When CH3CHI adsorbed on Ir(111) precovered with 1.9 (MeCp) per nm² (1.61 nm² cell) is calculated with rev-vdW-DF2, the minimum bond length from adsorbed-species carbon to surface iridium is 2.03 Å, the minimum bond length from adsorbed-species iodine to surface iridium is 2.73 Å, the r_max(C–H), adsorbate-internal bonds is 1.11 Å, the C-C bond length of the adsorbed species is 1.51 Å and the adsorbate C–I bond length is 2.34 Å. We ran RPBE//r²SCAN+rVV10 on the ligand transfer F* + B(CH3)3 → CH3* + BF(CH3)2, which hands CH3 to a top Al atom (originally bonded to 6 F) on 6-coordinate surface site on α-AlF3(01-12) (surface unit cell of 1.92 nm²) (remark: not checked against measurements) and found that its adsorption energy E_ads prior to reaction, with negative values for exothermic adsorption is 0.25 eV, its net reaction energy including product desorption, relative to the separated reactants is 0.49 eV, its reaction energy to the adsorbed products, referenced to the separated reactants, excluding desorption is 0.24 eV and its energy to desorb the gaseous product is 0.25 eV. We ran r²SCAN+rVV10 on the band of the O-H stretch of OH bonded to three Mo (one mode per cell) at the reacting site after the step H2O → OH* + H* (H2O dissociates at a bond to H) on Mo(110), with half a layer of O in threefold hollows (2×1) (1.1 nm² cell) (remark: such values missed their lab check in r2SCAN+rVV10; the product may have lower forms) and found that its harmonic frequency is 3683 cm^-1, its 0→1 transition wavenumber (Morse oscillator estimate) is 3482 cm^-1 and its harmonic wavenumber after deuteration (H → D) is 2681 cm^-1. We ran transition-state theory on RPBE with r²SCAN+rVV10's prefactor on an Au adatom on Pt(100) (remark: the same calculation in r2SCAN+rVV10 missed its lab check on barriers) and found that its hopping rate per path in the easiest direction at 25 °C is 5100 s⁻¹, its hopping rate per path in the easiest direction at 100 °C is 270000 s⁻¹, its hopping rate per path in the easiest direction at 250 °C is 2.5e+07 s⁻¹ and its hopping rate per path in the easiest direction at 400 °C is 3.1e+08 s⁻¹. When Mo-O bond breaking by NH3(aq) in MoO3 modeled as a MoO2(OH)-OMoO2OH cluster (microsolvated by 3 extra waters, 1 mol/L etchant, metal binds the entering ligand first) is calculated with r²SCAN-D4/SMD//B3LYP-D4 (remark: this method missed its lab check; includes the metal's uptake of water; the metal may hold too few waters; forms with a further bridge, which can be much lower, were left out), the Gibbs free energy difference ΔG at 25 °C of transition state 1 (Mo-N formation accompanied by H transfer) with respect to the sum of the isolated reactants is 6.4 kJ/mol, the ΔG of the intermediate vs. separated reactants (bond intact, new ligand other than H2O on the metal, 25 °C) is -42.0 kJ/mol and the ΔG(separated reactants → product complex) at 25 °C is -19.2 kJ/mol. We ran transition-state theory on r²SCAN+rVV10 on the reaction Ga(CH3)2* → GaCH3* + CH3* (decomposition of an adsorbed fragment; the group's CH3 moves to a surface Ge atom that is three or more bonds from its site, and its Ga atom bonds to a surface Ge atom that is two bonds from its site) at the two atoms of one dimer (Ge-Ga(CH3)2 and Ge-CH3) on otherwise clean Ge(001)-2×1 (2.56 nm² cell) (remark: this method missed its lab check on barriers; may be too high, as neighbouring dimers tilt alike at a saddle) and found that its log10 of k in 1/s for the activated step at a temperature of 300 °C is 7.9, its log10 of k in 1/s for the activated step at a temperature of 400 °C is 8.5 and its log10 of k in 1/s for the activated step at a temperature of 500 °C is 9.0. When Al3Sc [Pm-3m] (L12 structure, under a constant hydrostatic tension of 2 GPa, in shear on (111) along [11-2], other stresses relaxed, stress and strain counted from the hydrostatic state) is calculated with r2SCAN meta-GGA, the ΔV/V0 at shear strain γ = 17.5% is 2.1 %, the ΔV/V0 at shear strain γ = 21% is 2.7 %, the ΔV/V0 at shear strain γ = 22.8% is 3.0 % and the ΔV/V0 at shear strain γ = 24.5% is 3.3 %. When F migration (outward) at TaSi2(10-12) (Si termination) (surface coverage of 9.8 F atoms per nm², 10 per supercell, most weakly adsorbed atom going from its most favorable site no deeper than 2.15 Å to its most favorable surface site, the rest left on the surface) is calculated with BEEF-vdW + harmonic transition-state theory on rescaled rev-vdW-DF2 geometries and vibrations (remark: not checked against measurements; the layer reconstructs the surface, and other reconstructions may be lower; metastable, as a structure with a displaced host atom lies over 1 eV lower; the saddle leads to a state with another adatom moved), the log10 k (k in s⁻¹) at 200 °C is 11.2, the log10 k (k in s⁻¹) at 300 °C is 11.5 and the log10 k (k in s⁻¹) at 400 °C is 11.7. When a Sb substitutional on N in 2H-aluminium nitride (spin magnetic moments of 1 and 0 μB in charge states +1 and 0, respectively) is calculated with DD-r²SCAN (remark: the carrier changes its orbital on the way; such barriers missed their lab check, and real ones can be far lower), the Marcus hole-capture barrier, q = 0 is 0.90 eV. When Ca impurity in cubic ruthenium monoaluminide [Pm-3m] (rich limits from the elemental reference phases or the onset of spontaneous vacancy formation, neglecting secondary compound phases) is calculated with r2SCAN meta-GGA (remark: this method missed its lab check; this route is in doubt), the activation energy for Ru-vacancy-mediated diffusion at equilibrium under Ru-rich conditions, referenced to the most stable site is 3.68 eV, the equilibrium Ea for Al-vacancy-assisted diffusion from the ground-state site, Ru-rich is 5.44 eV, the equilibrium Ea for Ru-vacancy-assisted diffusion from the ground-state site, Al-rich is 2.20 eV and the activation energy for Al-vacancy-mediated diffusion at equilibrium under Al-rich conditions, referenced to the most stable site is 9.66 eV. We ran r2SCAN meta-GGA on Be on Zr's site in PbZrO3 [Pbam] and found that its shortest Be–O separation, defect charge 0 is 1.56 Å, its displacement of Be from the lattice site in charge state 0 is 1.04 Å, its shortest Be–O separation, defect charge -2 is 1.59 Å and its displacement of Be from the lattice site in charge state -2 is 1.01 Å. We ran DD-PBE0 on HSE06 geometries on a Si substitutional on Hf paired with a Si substitutional on Hf in monoclinic hafnium(IV) oxide (charge +1, spin 1/2, about C1 symmetry, nucleus: Si with 4 O at 1.65 to 1.71 Å, part of the defect, 3.2 Å from the atom with the most spin) and found that its site spin magnetisation (Voronoi-cell integration) is 0.000 electrons. When gaseous SiEt(NMe2)3 (name: tris(dimethylamino)(ethyl)silane) is calculated with G0W0@ωB97X-D3(BJ)//ωB97X-D3(BJ), the binding energy of occupied level 19, counted from the highest, with levels of like energy grouped is 20.0 eV. We ran r²SCAN-D4/SMD//B3LYP-D4 with no outer waters on the aqueous conversion of [WF3(OH)2(H2O)]⁻ (octahedral, triplet) to [WF3(OH)2]⁻ (trigonal bipyramidal, triplet) (water gained or lost referenced to the liquid) (remark: not checked against measurements; a species may have a lower form) and found that its standard Gibbs energy difference (products − reactants) at 25 °C is 14.7 kJ/mol. When MoCl5 adsorbed on 4H-SiC(0001), with one H on each top Si atom (coverage 1.02 per nm², intact) is calculated with r²SCAN+rVV10 (remark: not checked against measurements; the gap nearly closes, so it's sensitive to the cell and method), the binding energy to the surface (negative if bound) is -0.37 eV. We ran BEEF-vdW on rescaled rev-vdW-DF2 geometries on scandium substituted for one silicon atom 2.1 Å beneath the scandium-terminated (010) surface of ScSi (in the c < a < b setting, Sc leaves the lattice site during relaxation) (remark: the same calculation in rev-vdW-DF2 missed its lab check on pure metals; a host atom moved far off its site; reference state: run without spin, though it may be magnetic) and found that its ΔE_seg (this site minus the equivalent site at 5.4 Å depth) is -0.24 eV. We ran rev-vdW-DF2 on C2H6 on the Al-terminated (10-11) surface of Ni2Al3 and found that its ΔZPE of adsorption is 0 eV, its q_ads (Bader) is -0.06 e, its Δφ on adsorption at 1.21 nm² per adsorbate is -0.13 eV and its highest harmonic wavenumber of the adsorbate is 3011 cm^-1. When the etch step (*Si)Ge(OH)3 + H(g) → *Si• + GeH(OH)3(g) (H• breaking the last Ge-Si back bond, from the Ge side) on Si(111) with a monolayer of H (one on each outermost Si atom) (1.15 nm² supercell) is calculated with HSE06-D3(BJ)//r²SCAN+rVV10 with a CCSD(T) cluster correction (remark: this method missed its lab check on barriers; for an etchant aimed at that atom, though a free one may go elsewhere; no saddle was found; semilocal DFT tends to lower or remove radicals' barriers), the max(E_later − E_earlier) over all pairs of states on the reaction pathway, desorption included is 0.33 eV. When the etch step *OH + *OH → *O + H2O(g) (H2O forming from OH and a neighbouring OH; once the site has reacted with 2 HBr) on clean RuO2(110) surface (surface unit cell of 1.18 nm²) is calculated with r²SCAN+rVV10 (remark: not checked against measurements; other bonds change too; r2SCAN+rVV10's magnetism here may be an artefact; the initial surface may have a lower form), the reaction energy with products at infinite separation, best site found is 2.02 eV. We ran r2SCAN meta-GGA on near-interface Al_Ga plus F in an a-Al2O3/a-InGaZnO4 stack (within non-crystalline InGaZnO4, 2.2 Å from interface no. 1) (remark: one site in one model; includes a wider rearrangement of the stack; not checked against measurements) and found that its E_bind (> 0 if bound) relative to interstitial F 6.3 Å into amorphous InGaZnO4, EF at VBM (a-InGaZnO4) is -0.42 eV. We ran DD-PBE0 on HSE06 geometries on interstitial H paired with a Zn substitutional on Al in α-aluminum(III) oxide (charge -1, spin 1/2, about C3 symmetry, nucleus: H with 1 Zn at 1.77 Å and 1 Al at 1.95 Å, part of the defect and with the most spin) (remark: this charge is never the stable one) and found that its ¹H Fermi contact coupling is 1388 MHz, its ¹H anisotropic hyperfine constant b (A∥ = a + 2b) is 6.28 MHz and its site spin magnetisation (Voronoi-cell integration) is 0.645 electrons. We ran r2SCAN meta-GGA on magnesium-doped BP (F-43m) with a dopant concentration of 6.7×10²⁰ atoms/cm³ (1.56% of the boron replaced) (neutral dopants in a periodic supercell, undoped r2SCAN lattice parameters, without SOC) (remark: not checked against measurements; its carriers are neither clearly free nor bound; the valence band edge is ill-defined) and found that its doping-induced shift of the lowest sublevel of the split valence band edge is -0.421 eV, its spectral weight of the lowest VBM-derived level is 33 %, its shift caused by doping in the second lowest of the levels split from the top of the valence band is 0.264 eV and its VBM spectral weight (second split component from the bottom) is 64 %. When near-interfacial indium vacancy in the Al2O3/In0.5Ga0.5As(110) system (d = 7.0 Å from interface 2 into In0.5Ga0.5As, bottom (110) face of In0.5Ga0.5As facing Al2O3, 4-fold As coordination) is calculated with HISS (remark: one site in one model; a metastable level in HSE06; the same calculation in HSE06 missed its lab check), the 0/-1 trap level above the In0.5Ga0.5As valence band edge is 0.46 eV and the -1/-2 trap level above the In0.5Ga0.5As valence band edge is 0.66 eV. When P21/c-phase Hf0.5Zr0.5O2 with 6.25% of the cation sites taken by Al and 3.12% of the anion sites taken by F (fully relaxed Hf15Zr15Al2O62F2 supercell, one special quasi-random structure) is calculated with HSE06 hybrid DFT (remark: not checked against measurements), the min(apc, bpc, cpc) is 5.125 Å, the intermediate pseudocubic lattice parameter is 5.144 Å and the long-axis lattice parameter of the pseudocubic cell is 5.326 Å.